PBE+D2 gives ordered ZnSe$_{0.5}$Te$_{0.5}$ (R3m) a computed bandgap of 0.48 eV. In experiments on ZnSe0.5Te0.5 (alloy, F-43m), the band gap is 2.3 eV.